orthorhombic BaZn2N2 (Pnma); r²SCAN; volume 14.3 Å³/atom
NbAsO4 (P21/c), (100) surface; r2SCAN+D3; surface energy 0.26 J/m2